DFT results

sodium tantalum sulfide NaTaS3 (space group C2/c)
functional: DFT-r2SCAN
theoretical direct band gap: 1.71 eV
theoretical SOC-corrected band gap: 1.67 eV

Tl2SrMgCl6 (space group R-3)
functional: DFT-HSE06
theoretical direct band gap: 5.27 eV
theoretical SOC-corrected band gap: 4.96 eV
theoretical spin-orbit-corrected direct band-gap energy: 4.96 eV

Cm2O2S (space group P-3m1)
functional: DFT-HSE06
theoretical direct band gap: 3.85 eV
theoretical SOC-corrected band gap: 3.50 eV

C14H10N2O6V (space group P-1)
functional: DFT-HSE06
theoretical direct band gap: 3.55 eV

La2ZnRuO6 (space group P21/m)
functional: DFT-HSE06
theoretical direct band gap: 1.86 eV

La2CoPtO6 (space group R-3)
functional: DFT-HSE06
theoretical direct band gap: 3.50 eV
theoretical SOC-corrected band gap: 3.30 eV

sodium cerium actinium sulfide Na3Ce2AcS6 (space group C2/m)
functional: DFT-HSE06
theoretical direct band gap: 3.06 eV

FeMg2O6Sb (space group P21/m)
functional: DFT-HSE06
theoretical direct band gap: 3.81 eV
theoretical SOC-corrected band gap: 3.80 eV

C10H8BiCl3N2 (space group P-1)
functional: DFT-HSE06
theoretical direct band gap: 3.48 eV
theoretical SOC-corrected band gap: 3.38 eV
theoretical spin-orbit-corrected direct band-gap energy: 3.41 eV

C10H18N4O3 (space group Cmcm)
functional: r²SCAN+rVV10
theoretical direct band gap: 2.75 eV

C16H19BrFeO3 (space group P21)
functional: DFT-HSE06
theoretical direct band gap: 4.99 eV
theoretical SOC-corrected band gap: 4.93 eV

AgBiO8Se2 (space group I-4)
functional: DFT-r2SCAN
theoretical direct band gap: 2.64 eV
theoretical SOC-corrected band gap: 1.74 eV

cobalt tantalum oxide CoTaO4 (space group C2/m)
functional: DFT-HSE06
theoretical direct band gap: 3.41 eV
theoretical SOC-corrected band gap: 3.40 eV

Br2Cs2ITl (space group I4/mmm)
functional: DFT-HSE06
theoretical direct band gap: 3.53 eV
theoretical SOC-corrected band gap: 3.09 eV
theoretical spin-orbit-corrected direct band-gap energy: 3.09 eV

Cs6O2Te (space group P31m)
functional: DFT-HSE06
theoretical direct band gap: 2.53 eV
theoretical SOC-corrected band gap: 2.36 eV
theoretical spin-orbit-corrected direct band-gap energy: 2.39 eV

C9H20Cl2O4Ti (space group P-1)
functional: DFT-HSE06
theoretical direct band gap: 4.18 eV
theoretical SOC-corrected band gap: 4.18 eV

Cs2IN3 (space group P4/mbm)
functional: DFT-HSE06
theoretical direct band gap: 5.36 eV
theoretical SOC-corrected band gap: 5.04 eV
theoretical spin-orbit-corrected direct band-gap energy: 5.04 eV

francium ruthenium chloride Fr2RuCl6 (space group Fm-3m)
functional: DFT-HSE06
theoretical direct band gap: 1.84 eV

FeInGaF6 (space group C2)
functional: r²SCAN+U
theoretical direct band gap: 3.22 eV

Br2FFeTl (space group P4/mmm)
functional: DFT-HSE06
theoretical direct band gap: 2.29 eV
theoretical SOC-corrected band gap: 1.96 eV

Cu3V4S8 (space group Cm)
functional: DFT-HSE06
theoretical direct band gap: 0.68 eV

RbKBeI4 (space group P21/m)
functional: r²SCAN+rVV10
theoretical direct band gap: 4.52 eV
theoretical SOC-corrected band gap: 4.27 eV

CoHC5O4 (space group C2/m)
functional: DFT-HSE06
theoretical direct band gap: 2.92 eV

barium scandium rhenium oxide BaScReO6 (space group P312)
functional: DFT-HSE06
theoretical direct band gap: 3.61 eV
theoretical SOC-corrected band gap: 3.54 eV
theoretical spin-orbit-corrected direct band-gap energy: 3.54 eV